| compound | case | functional | remark | ⁶⁷Zn quadrupole coupling C_Q (eQV_zz/h) [MHz] |
|---|---|---|---|---|
| InGaZnO<sub>4</sub> (amorphous) | Zn atom (bonded to 3 O and 1 H; to 4 O without the defect; 1.71 Å from the defect) at an O vacancy holding one H (charge +1; as H on metal; the missing O was bonded to 1 Ga and 3 Zn; nearest metals Zn at 1.8 Å, Zn at 1.9 Å, Zn at 2.6 Å, Ga at 3.0 Å and In at 3.4 Å) | HSE06 on r²SCAN geometries | such values missed their lab check; a learned potential made the glass; the sign means little, as η is near 1 | 15.2 |